Computed values

With r²SCAN, we obtain for Sc2Be2CO3 [No. 4] a shear elastic modulus of 101 GPa and a Young's modulus of 245 GPa.
Calculations on In4Fe3MnO12 [No. 194] with r2SCAN+U yield a shear elastic modulus of 74 GPa and a Young's modulus of 197 GPa.
With r2SCAN+rVV10, we obtain for SnPbBa [No. 186] a shear elastic modulus of 20 GPa and a Young's modulus of 50 GPa.
Calculations on AlMnO3 [No. 2] with r2SCAN+U yield a shear elastic modulus of 113 GPa and a Young's modulus of 289 GPa.
Calculations on Mn2HTeBr [No. 5] with r2SCAN+rVV10 yield a shear elastic modulus of 13 GPa and a Young's modulus of 36 GPa.
Calculations on V4N3 [No. 55] with r²SCAN yield a shear elastic modulus of 156 GPa and a Young's modulus of 388 GPa.
With r²SCAN, we obtain for AlZrSc2 [No. 123] a shear elastic modulus of 47 GPa and a Young's modulus of 117 GPa.
Calculations on GaMn4Ti5 [No. 123] with PBEsol yield a shear elastic modulus of 63 GPa and a Young's modulus of 169 GPa.
With r²SCAN, we obtain for T′-Nd2CuO4 [I4/mmm] a shear elastic modulus of 68 GPa and a Young's modulus of 178 GPa.
With r²SCAN, we obtain for AlZnMn2 [No. 225] a shear elastic modulus of 37.8 GPa and a Young's modulus of 98 GPa.
With r²SCAN, we obtain for OsW3C2 [No. 187] a shear elastic modulus of 225.2 GPa and a Young's modulus of 564 GPa.
Calculations on MnCoF6 [No. 13] with r2SCAN+U yield a shear elastic modulus of 34 GPa and a Young's modulus of 74 GPa.
Calculations on Sn7GaLi [No. 215] with r2SCAN+rVV10 yield a shear elastic modulus of 28 GPa and a Young's modulus of 70 GPa.
With r²SCAN, we obtain for Y3HfPt4PbBi3 [P-42m] a shear elastic modulus of 48 GPa and a Young's modulus of 124 GPa.
With r²SCAN, we obtain for MgB12H9 [No. 1] a shear elastic modulus of 15 GPa and a Young's modulus of 37 GPa.
Calculations on Hf2Ta4W7 [R-3m] with r²SCAN yield a shear elastic modulus of 86 GPa and a Young's modulus of 230 GPa.
Calculations on CaY3H6 [R-3m] with r²SCAN yield a shear elastic modulus of 39 GPa and a Young's modulus of 97 GPa.
Calculations on LiMn2Si4B24 [P1] with r²SCAN yield a shear elastic modulus of 138 GPa and a Young's modulus of 327 GPa.
Calculations on Mn6V2Nb [No. 139] with r²SCAN yield a shear elastic modulus of 66 GPa and a Young's modulus of 163 GPa.
Calculations on SbBr [P21/m] with r2SCAN+rVV10 yield a shear elastic modulus of 6 GPa and a Young's modulus of 15 GPa.
Calculations on NiAs-type MgTe [P63/mmc] with r2SCAN+rVV10 yield a shear elastic modulus of 25 GPa and a Young's modulus of 66 GPa.
With r2SCAN+rVV10, we obtain for ZrScPS6 [No. 15] a shear elastic modulus of 9 GPa and a Young's modulus of 24 GPa.
Calculations on VMnNaO4 [No. 62] with r2SCAN+U+rVV10 yield a shear elastic modulus of 38 GPa and a Young's modulus of 101 GPa.
With r2SCAN+U, we obtain for FeCuY2O5 [No. 62] a shear elastic modulus of 44 GPa and a Young's modulus of 118 GPa.
With r²SCAN, we obtain for Fe2Zn3Ba4Si3O16 [No. 1] a shear elastic modulus of 35 GPa and a Young's modulus of 91 GPa.
With r²SCAN, we obtain for AlTi5Sb2 [No. 140] a shear elastic modulus of 72 GPa and a Young's modulus of 182 GPa.
With r²SCAN, we obtain for PdCo2Fe [No. 123] a shear elastic modulus of 91 GPa and a Young's modulus of 235 GPa.
Calculations on PbBaGe [No. 10] with r2SCAN+rVV10 yield a shear elastic modulus of 23 GPa and a Young's modulus of 59 GPa.
With r2SCAN+U, we obtain for Mn2SiO6 [P42/mnm] a shear elastic modulus of 155 GPa and a Young's modulus of 390 GPa.
Calculations on CsAl2I7 [Pnma] with r²SCAN yield a shear elastic modulus of 3 GPa and a Young's modulus of 7 GPa.
Calculations on CoF3 [C2/c] with r2SCAN+U yield a shear elastic modulus of 30 GPa and a Young's modulus of 68 GPa.
Calculations on Nb4Fe7Si [P-3m1] with r2SCAN+rVV10 yield a shear elastic modulus of 100 GPa and a Young's modulus of 254 GPa.